Calculated properties

When AlGa₃As₄ (Cm) (Cm order with 46% unlike pairs) is calculated with DFT (LDA), the energy relative to the Cm order with 42% unlike pairs is 0.275 meV/atom.

When GaAl₃As₄ (Pm) is calculated with hybrid DFT (HSE06) (remark: doubtful: it includes the strain energy of another functional's geometry), the energy relative to the Cm order with 42% unlike pairs is 0.060 meV/atom.

We ran DFT-PBE on AlGa₃N₄ (Cm) (Cm order with 46% unlike pairs) (remark: doubtful: it includes the strain energy of another functional's geometry) and found that its energy relative to the Cm order with 42% unlike pairs is -2.081 meV/atom.

We ran DFT (r2SCAN) on Nb₃AsP₂ (Cm) (Cm order with 50% unlike pairs) and found that its energy relative to the Cm order with 42% unlike pairs is -0.617 meV/atom.

When SnSi₃Ge₄ (Cm) (Cm order with 46% unlike pairs) is calculated with MACE-MPA-0 (machine-learned potential), the energy relative to the Cm order with 42% unlike pairs is -3.821 meV/atom.

We ran DFT-PBEsol on Ga₃AlSb₄ (Pm) and found that its energy relative to the Cm order with 42% unlike pairs is 0.114 meV/atom.

When In₃AlSb₄ (Cm) (Cm order with 33% unlike pairs) is calculated with DFT-PBEsol, the energy relative to the Cm order with 42% unlike pairs is 0.606 meV/atom.

We ran DFT-PBEsol on In₄AsP₃ (Pm) (remark: doubtful: it includes the strain energy of another functional's geometry) and found that its energy relative to the Cm order with 42% unlike pairs is -0.857 meV/atom.

We ran SCAN on In₃GaN₄ (Pm) (remark: doubtful: it includes the strain energy of another functional's geometry) and found that its energy relative to the Cm order with 42% unlike pairs is -7.436 meV/atom.

When Zn₄SSe₃ (Cc) is calculated with MS2 (remark: doubtful: it includes the strain energy of another functional's geometry), the energy relative to the Cm order with 42% unlike pairs is 0.096 meV/atom.